Simulation summary

Task: estimate the HSE06 + SOC result for electrons in RhTaO4 (I41md).
Answer: Seebeck coefficient at 600 K and a carrier concentration of 1e+18 cm⁻³ -714 μV/K, Seebeck coefficient at 600 K and a carrier concentration of 1e+19 cm⁻³ -516 μV/K, Seebeck coefficient at 600 K and a carrier concentration of 1e+20 cm⁻³ -320 μV/K and Seebeck coefficient at 600 K and a carrier concentration of 1e+21 cm⁻³ -139 μV/K